First-principles data

Formula	Space group	Case	Functional	Remark	Result
Al8Mo3	C2/m, monoclinic	missing aluminum atom, Wyckoff multiplicity 4, site symmetry m, lowest such form found, β = 101°	PBEsol + dilute-defect thermodynamics	the same calculation in r2SCAN missed its lab check on diffusion in compounds	effective (Arrhenius) formation energy at 300 °C (stoichiometric crystal) 2.11 eV; effective (Arrhenius) formation energy at 300 °C (0.2 at.% excess Al) 2.61 eV; effective (Arrhenius) formation energy at 300 °C (0.2 at.% excess Mo) 1.64 eV
α-GeTe	-	lithium replacing germanium, at the chemical-potential limit giving the lowest formation energy, Δμ(Li) = -1.77 eV, Δμ(Ge) = 0 eV (elemental references)	r2SCAN+rVV10 with HSE06 band edges + a hydrogenic model with r2SCAN's band mass	not checked against measurements	formation energy with Fermi level at valence band top (charge 0) 0.13 eV
gaseous SiS2	-	name: silicon disulfide	ωB97M-V//ωB97X-D3(BJ)	-	change in the cation's energy on relaxing from the neutral's geometry -0.03 eV; change in the anion's energy on relaxing from the neutral's geometry -1.11 eV
a free-standing (010) film of 6 cation layers cut from polar orthorhombic (Pca21) Hf0.5Zr0.5O2	-	polar axis c, Hf and Zr in alternate planes, with 1 HF taken up on each face per 27 Å² cell	r2SCAN on r2SCAN+rVV10 geometries	not checked against measurements; sensitive to the arrangement of H	magnitude of the difference between its faces' vacuum levels 0.00 eV
gas-phase reaction NiI2 → NiI + I	-	-	a collision-limit estimate on ωB97M(2)//PBE0-D3(BJ)	not checked against measurements; spin-orbit coupling is treated only roughly	log10 of an upper bound on the high-pressure rate constant in s⁻¹ (200 °C) -8.2; log10 of an upper bound on the high-pressure rate constant in s⁻¹ (300 °C) -3.9; log10 of an upper bound on the high-pressure rate constant in s⁻¹ (400 °C) -0.9
amorphous InZnO_x (In/Zn = 1/1)	-	Zn atom (bonded to 4 O; 3.93 Å from the defect) at an O vacancy holding one H (charge +1; as H on metal; the missing O was bonded to 4 In; nearest metals In at 2.1 Å, In at 2.2 Å, In at 2.8 Å, Zn at 3.2 Å and In at 3.2 Å)	DFT-r2SCAN	not checked against measurements; a learned potential made the glass; includes a lasting rearrangement of the glass; without the cell's charged background, about 0.2 eV higher per unit of positive charge; with the core hole its sign may differ	initial-state Zn 1s binding-energy shift (relative to its element's mean in the defect-free film) -0.09 eV; initial-state Zn 1s binding-energy shift (relative to the same atom without the defect) 0.05 eV
Ga2O3 with an amorphous structure	-	Ga atom (bonded to 4 O; to 5 O without the defect; 2.61 Å from the defect) at an O vacancy (charge +2; the missing O was bonded to 3 Ga; nearest metals Ga at 2.6 Å, Ga at 2.8 Å, Ga at 2.8 Å, Ga at 3.0 Å and Ga at 3.2 Å)	LAK on r2SCAN geometries	such values missed their lab check; a learned potential made the glass	quadrupole coupling C_Q of ⁷¹Ga 12.3 MHz
InGaZnO4	P2/m, monoclinic	platinum replacing gallium, Ga and Zn ordered in rows, charge 0, spin 1/2, about Cs symmetry, nucleus: Pt with 5 O at 2.02 to 2.18 Å, part of the defect and with the most spin	DD-PBE0 on HSE06 geometries	transition-metal guests' couplings missed their lab check; much of the isotropic part may be the PAW potential's error; the orbital term is left out, and may be large	isotropic ¹⁹⁵Pt hyperfine coupling a 1011 MHz
gaseous P(OH)	-	name: hydroxophosphorus	binary-encounter-Bethe (BEB) theory on Hartree-Fock orbitals with an ωB97M-V threshold	not checked against measurements	peak total electron-impact ionization cross section 5.23 Å²; electron energy at the peak of the ionization cross section 70 eV
MoO(CH3)Cl* → MoO(CH3)* + Cl* on Mo(110)	-	-	r2SCAN+rVV10//rev-vdW-DF2	the same calculation in rev-vdW-DF2 missed its lab check	activation barrier from the adsorbed reactant 0.22 eV
entrance complex for the MoF4 + HF abstraction channel of the gas-phase H + MoF5 reaction	-	spin triplet	PW6B95-D3(BJ)//ωB97X-D3(BJ)	not checked against measurements	enthalpy at 298 K relative to the separated reactants 0.6 kJ/mol
gaseous Ti(NMe2)(OH)	-	name: (dimethylamido)(hydroxo)titanium	ωB97X-D3(BJ)	-	Hirshfeld charge on the Ti atom 0.42 e; Hirshfeld charge on the dimethylamido ligand -0.17 e; Hirshfeld charge on the hydroxo ligand -0.25 e; Hirshfeld spin population on the Ti atom 1.91; Hirshfeld spin population on the dimethylamido ligand 0.06; Hirshfeld spin population on the hydroxo ligand 0.02
the gas-phase reaction Cu(nacnac)(N2) → Cu(nacnac) + N2	-	nacnac: N,N'-dimethyl-2,4-pentanediiminato	a collision-limit estimate on PBE0-D3(BJ)	not checked against measurements	log10 of an upper bound on the high-pressure rate constant in s⁻¹ (200 °C) 10.4; log10 of an upper bound on the high-pressure rate constant in s⁻¹ (300 °C) 11.6; log10 of an upper bound on the high-pressure rate constant in s⁻¹ (400 °C) 12.4
CH2CHI adsorbed on the Cu (111) facet	-	-	r2SCAN+rVV10//rev-vdW-DF2	the same calculation in rev-vdW-DF2 missed its lab check on binding energies	harmonic free energy of adsorption at 10 Pa (200 °C) 0.41 eV; harmonic free energy of adsorption at 10 Pa (300 °C) 0.65 eV; harmonic free energy of adsorption at 10 Pa (400 °C) 0.89 eV
gas-phase reaction Al(CH3CH(CH3)O)(CH3)2 + SiH(NH2)3 → AlH(CH3CH(CH3)O)(CH3) + Si(CH3)(NH2)3	-	second reactant: a molecular model of a hydride on nitride; surface modeled: silicon nitride	transition-state theory with Eckart tunneling on ωB97M-V//ωB97X-D3(BJ)	not checked against measurements; the pair has a much lower bound form, so the molecule may stay on the site instead; another of the model's groups binds in the highest saddle, which may lie too low	log10 of the reaction probability per collision (100 °C, high-pressure limit) -14.6; log10 of the reaction probability per collision (200 °C, high-pressure limit) -13.3; log10 of the reaction probability per collision (300 °C, high-pressure limit) -12.5; log10 of the reaction probability per collision (400 °C, high-pressure limit) -11.9
O-deficient orthorhombic Pca2_1 Hf0.25Zr0.75O2 with uncompensated vacancies on 6.25% of the O sites	-	fully relaxed Zr24Hf8O60 supercell, one special quasi-random structure	r2SCAN+rVV10	-	volume per cation site 33.47 Å³; mean polar displacement of the anions from their fluorite sites 0.308 Å
GaAs	F-43m	under a constant hydrostatic pressure of 4 GPa, in tension along [100], other stresses relaxed, stress and strain counted from the hydrostatic state	DFT-r2SCAN	-	stiffness of the softest long-wavelength acoustic wave (at 27.5% tensile strain) 1.8 GPa
Al5Mo	R-3c, rhombohedral	native aluminum interstitial, Al-Al dumbbell interstitial at an Al site, most stable configuration found	PBEsol + dilute-defect thermodynamics with r2SCAN vibrations	not checked against measurements	log10 of the equilibrium concentration per lattice site at 400 °C (stoichiometric crystal) -30.4; log10 of the equilibrium concentration per lattice site at 400 °C (0.2 at.% excess Al) -29.7; log10 of the equilibrium concentration per lattice site at 400 °C (0.2 at.% excess Mo) -32.4
4H-SiC	-	missing carbon atom paired with magnesium replacing silicon, 4H polytype, charge +1, spin 1/2, on the hexagonal site of Si and the quasi-cubic site of C, about C1 symmetry, nucleus: C with 3 Si at 1.85 to 1.86 Å and 1 Mg at 2.21 Å, with the most spin	DFT-HSE06	-	principal ¹³C hyperfine value (smallest in size) -3.58 MHz; principal ¹³C hyperfine value (middle in size) -3.64 MHz; principal ¹³C hyperfine value (largest in size) 148 MHz; core-polarization part of the isotropic ¹³C hyperfine coupling -58.0 MHz
alpha-quartz SiO2	-	chromium replacing silicon, lowest-energy configuration for each charge state	DFT-r2SCAN	not checked against measurements	relaxation volume (charge -1, Fermi level at the valence band top) 15.3 Å³; relaxation volume (charge -1, Fermi level at the conduction band bottom) 0.3 Å³
dissociation of adsorbed Ti(CH3)2 to adsorbed Ti(CH3) and CH3 on Si-terminated TiSi(210) (lattice constants b < c < a)	-	-	RPBE//rev-vdW-DF2	-	activation barrier from the adsorbed reactant 1.14 eV
ZrO2	P42/nmc	Se on O's site	DD-RSH-CAM	-	transition level above valence band (+2/0) 3.33 eV; transition level below conduction band (+2/0) 3.33 eV
gaseous Sc(NH2)	-	name: amidoscandium	B2GP-PLYP-D3(BJ)//ωB97X-D3(BJ)	not checked against measurements; spin-contaminated	adiabatic ionization energy 6.19 eV; vertical electron affinity 0.26 eV; adiabatic electron affinity 0.41 eV
(0001)-oriented α-Al2O3 with a hydroxylated surface, 15.3 bridge-bonded OH per nm²	-	reaction O-H* + HfI4 → O-HfI3* + HI (first ligand exchange), in-plane supercell area 1.37 nm²	ωB97M-V//r2SCAN+rVV10	not checked against measurements; a more strongly bound state lies off this path	adsorption energy before reaction (negative if bound) -2.57 eV